{"compound": "La6 O12 W1", "space_group": "R-3", "system": "substitutional Co impurity at the W site (Co_W)", "method": "r2SCAN with HSE06 band edges", "remark": "further charges may be stable", "zero-phonon line (ZPL) for electron capture at q = -1 [eV]": 2.81, "reorganisation energy λ for electron capture by a centre of charge -1 [eV]": 0.62, "mean phonon energy ħω for electron capture at q = -1 [meV]": 59, "lower bound on the HR factor for electron capture at charge -1": 10.5, "classical barrier for nonradiative electron capture in the -1 charge state [eV]": 1.92, "peak photon energy emitted if electron capture by the -1 charge state is radiative [eV]": 2.18}
{"compound": "anorpiment (arsenic trisulfide)", "space_group": "P-1", "system": "S on the As site (S_As), 2i site at (0.19, 0.83, 0.16)", "method": "r2SCAN+rVV10 with HSE06 band edges", "(0/-) charge transition level above the VBM [eV]": 1.18, "(0/-) charge transition level below the CBM [eV]": 1.46}
{"compound": "(001)-oriented Ag2 Hg1 S4 Sn1 surface", "space_group": "I-42m", "system": "top layer a half-occupied layer of Ag, then 2 S", "method": "r2SCAN+rVV10", "specific surface energy [J/m²]": 0.39}
{"compound": "(010)-oriented Al1 Cu1 S1 Te1 surface", "space_group": "Cc", "system": "top layer Al, then TeS", "method": "r²SCAN", "specific surface energy [J/m²]": 0.47}